DFT results

[DFT-PBE] ZnMgO₂ in #115 (remark: doubtful: it includes the strain energy of another functional's geometry): enthalpy of mixing ΔH_mix from the F-43m end members ZnO and MgO = -12.96 meV atom⁻¹